Calculated properties

* antiperovskite Sr3PbO (Pm-3m), +2% biaxial strain in the (110) plane, other dimensions held: HSE06 calculated electronic band gap 0.2 eV